| formula | space group | theory | result |
|---|---|---|---|
| Ba6Mn5OS15 | C2221 | r²SCAN | electron effective mass 3.40 m_0 |
| Ca3Y | R-3m | r²SCAN | Y 4d orbital occupancy per atom 2.1; DOS-weighted average of E − EF over occupied Y 4d states -0.60 eV |